DFT results

HSE06 on r2SCAN geometries gives an O atom (of a hydroxyl; neighbours Ga at 1.96 Å (which has 5 O), Ga at 1.99 Å (5 O); H at 0.982 Å; 0.98 Å from the defect) at interstitial H (charge -1; as a hydroxyl; nearest metals Ga at 2.6 Å, Zn at 2.6 Å, Ga at 2.7 Å, Zn at 2.7 Å and In at 3.0 Å) in amorphous phase of InGaZnO4 (270 K/ps quench) (remark: such values missed their lab check; a learned potential made the glass; it may ionize in a larger cell; metals trap two of the electrons, and in HSE06 such forms are almost never as stable as charge +1; includes a lasting rearrangement of the glass; the sign means little, as η is near 1) an oxygen-17 quadrupolar coupling C_Q of -4.95 MHz and an EFG asymmetry parameter η of 0.97.
HSE06 on r2SCAN geometries gives an O atom (bonded to 1 In and 4 Zn; 2.91 Å from the defect) at an O vacancy holding two H (charge +2; as one H on metal and a hydroxyl; the missing O was bonded to 2 In, 1 Ga and 1 Zn; nearest metals In at 2.0 Å, In at 2.2 Å, Ga at 2.2 Å, Zn at 2.9 Å and Ga at 3.4 Å) in amorphous In-Ga-Zn oxide (In:Ga:Zn = 3:1:2) (remark: such values missed their lab check; a learned potential made the glass) an oxygen-17 quadrupolar coupling C_Q of 1.61 MHz.
r2SCAN with semicore states gives an O atom (bonded to 3 Ga at 1.86 to 1.91 Å) in amorphous In-Ga oxide (In:Ga = 1:2) (defect-free, quenched sample 2) (remark: such values missed their lab check; a learned potential made the glass) an oxygen-17 quadrupolar coupling C_Q of 6.70 MHz.
LAK on r2SCAN geometries gives an O atom (of a hydroxyl; neighbours Zn at 1.97 Å (which has 4 O), In at 2.20 Å (6 O); H at 0.988 Å; 0.99 Å from the defect) at interstitial H (charge +1; as a hydroxyl; nearest metals Zn at 2.4 Å, In at 2.6 Å, Ga at 2.7 Å, In at 3.1 Å and In at 3.1 Å) in amorphous In-Ga-Zn-O (In:Ga:Zn = 3:1:1) (remark: such values missed their lab check; a learned potential made the glass) an oxygen-17 quadrupolar coupling C_Q of -5.11 MHz and an EFG asymmetry parameter η of 0.54.
LAK on r2SCAN geometries predicts that an O atom (bonded to 4 Ga; 2.79 Å from the defect) at an O vacancy holding two H (charge 0; as two H on metals; the missing O was bonded to 3 Ga; nearest metals Ga at 1.6 Å, Ga at 1.8 Å, Ga at 2.7 Å, Ga at 2.8 Å and Ga at 3.4 Å) in glassy Ga2O3 (remark: such values missed their lab check; a learned potential made the glass) has an oxygen-17 quadrupolar coupling C_Q of 2.40 MHz.
LAK on r2SCAN geometries gives an O atom (bonded to 2 In and 2 Zn; 1.87 Å from the defect) at an O vacancy (charge +2; the missing O was bonded to 1 In and 3 Zn; nearest metals Zn at 2.0 Å, Zn at 2.0 Å, Zn at 2.3 Å, In at 2.7 Å and In at 3.3 Å) in amorphous InZnO_x (In/Zn = 2/1) (remark: such values missed their lab check; a learned potential made the glass) an oxygen-17 quadrupolar coupling C_Q of 2.21 MHz.
r²SCAN gives an O atom (bonded to 2 In and 1 Ga; 3.21 Å from the defect) at an O vacancy (charge 0; the missing O was bonded to 1 In and 2 Ga; nearest metals Ga at 1.4 Å, Ga at 1.6 Å, In at 2.6 Å, In at 3.8 Å and In at 3.9 Å) in amorphous InGaO_x (In/Ga = 1/1) (remark: such values missed their lab check; a learned potential made the glass) an oxygen-17 quadrupolar coupling C_Q of 5.50 MHz and an EFG asymmetry parameter η of 0.56.
HSE06 on r2SCAN geometries gives an O atom (bonded to 1 Ga and 2 Zn; 3.11 Å from the defect) at an O vacancy (charge 0; the missing O was bonded to 1 In and 3 Ga; nearest metals Ga at 1.4 Å, Ga at 1.5 Å, Ga at 2.4 Å, In at 2.4 Å and Ga at 3.2 Å) in amorphous In-Ga-Zn-O (In:Ga:Zn = 1:3:2) (remark: such values missed their lab check; a learned potential made the glass) an oxygen-17 quadrupolar coupling C_Q of 2.10 MHz.
LAK on r2SCAN geometries predicts that an O atom (neighbours Ga at 1.78 Å (which has 4 O), Zn at 1.91 Å (4 O), Zn at 1.93 Å (4 O); 2.27 Å from the defect) at an O vacancy holding one H (charge +1; as H on metal; the missing O was bonded to 2 Ga and 1 Zn; nearest metals Ga at 1.8 Å, Zn at 2.0 Å, Ga at 2.5 Å, Zn at 3.1 Å and Ga at 3.3 Å) in amorphous GaZnO_x (Ga/Zn = 2/1) (remark: such values missed their lab check; a learned potential made the glass) has an oxygen-17 quadrupolar coupling C_Q of 4.67 MHz and an EFG asymmetry parameter η of 0.55.
LAK on r2SCAN geometries gives an O atom (bonded to 2 In and 2 Zn; to 2 In and 1 Zn without the defect; 3.01 Å from the defect) at interstitial H (charge -1; as a hydroxyl; nearest metals Ga at 2.5 Å, In at 2.7 Å, Ga at 2.8 Å, In at 3.0 Å and Zn at 3.1 Å) in amorphous In-Ga-Zn oxide (In:Ga:Zn = 1:1:2) (remark: such values missed their lab check; a learned potential made the glass; the structure isn't a minimum in HSE06; metals trap two of the electrons, and in HSE06 such forms are almost never as stable as charge +1; includes a lasting rearrangement of the glass) an oxygen-17 quadrupolar coupling C_Q of 2.43 MHz.
HSE06 on r2SCAN geometries gives an O atom (bonded to 3 Ga and 1 Zn at 1.87 to 2.15 Å) in amorphous In-Ga-Zn-O (In:Ga:Zn = 1:2:1) (sample 3, generated by quenching, no defect introduced) (remark: such values missed their lab check; a learned potential made the glass) an oxygen-17 quadrupolar coupling C_Q of 3.70 MHz.
HSE06 on r2SCAN geometries gives an O atom (bonded to 2 In, 1 Ga and 1 Zn; 3.52 Å from the defect) at an O vacancy holding one H (charge +1; as H on metal; the missing O was bonded to 3 In and 1 Zn; nearest metals Zn at 1.9 Å, In at 2.1 Å, In at 2.5 Å, In at 2.6 Å and Zn at 3.5 Å) in amorphous In-Ga-Zn-O (In:Ga:Zn = 2:1:1) (remark: such values missed their lab check; a learned potential made the glass) an oxygen-17 quadrupolar coupling C_Q of 2.57 MHz.
r²SCAN predicts that an O atom (bonded to 4 In; 2.67 Å from the defect) at interstitial H (charge -1; as H on metal; nearest metals In at 1.8 Å, In at 1.9 Å, In at 2.8 Å, In at 2.9 Å and In at 3.5 Å) in glassy In2O3 (remark: such values missed their lab check; a learned potential made the glass; usually not the lowest form at this charge) has an oxygen-17 quadrupolar coupling C_Q of 2.45 MHz and an EFG asymmetry parameter η of 0.89.
r²SCAN predicts that an O atom (bonded to 3 Ga; 3.02 Å from the defect) at an O vacancy (charge 0; the missing O was bonded to 2 Ga and 2 Zn; nearest metals Zn at 1.6 Å, Ga at 1.6 Å, Zn at 2.2 Å, Ga at 2.3 Å and Ga at 3.2 Å) in amorphous GaZnO_x (Ga/Zn = 5/1) (remark: such values missed their lab check; a learned potential made the glass) has an oxygen-17 quadrupolar coupling C_Q of 5.99 MHz and an EFG asymmetry parameter η of 0.15.
r²SCAN gives an O atom (bonded to 2 In and 2 Zn; 2.91 Å from the defect) at an O vacancy holding two H (charge 0; as two H on metals; the missing O was bonded to 2 In and 2 Zn; nearest metals Zn at 1.9 Å, Zn at 2.3 Å, In at 2.4 Å, In at 2.6 Å and Zn at 2.7 Å) in amorphous In-Zn oxide (In:Zn = 1:3) (remark: such values missed their lab check; a learned potential made the glass; includes a lasting rearrangement of the glass) an oxygen-17 quadrupolar coupling C_Q of 1.63 MHz and an EFG asymmetry parameter η of 0.48.
r²SCAN predicts that an O atom (bonded to 2 In and 1 Ga at 1.80 to 2.10 Å) in amorphous InGaO_x (In/Ga = 3/1) (sample 2, generated by quenching, no defect introduced) (remark: such values missed their lab check; a learned potential made the glass) has an oxygen-17 quadrupolar coupling C_Q of 5.04 MHz and an EFG asymmetry parameter η of 0.76.